Calculated properties

C15 NbCo2 (space group Fd-3m), +3% uniaxial strain along [111] by HSE12s -> mean density of states in a window of roughly ±0.2 eV centred on EF 0.647 states/eV per atom, ΔE vs. the undeformed cell 4.983 meV atom⁻¹, uniaxial tensile stress (negative in compression) 3.348 GPa
ordered Ba0.5Ca0.5InAs0.5P0.5 (space group C2/m, #12), lattice parameters set to BaCaAg2AsP values by r2SCAN (remark: without LO-TO splitting) -> top zone-centre optical mode 281 cm-1
CuAl3Sb2Te2 (space group P-4m2) by PBEsol -> mean atomic volume 28.0 Å³ per atom
Sb3Se2 (space group R-3m, #166) by r2SCAN (remark: without LO-TO splitting) -> top zone-centre optical mode 186 cm-1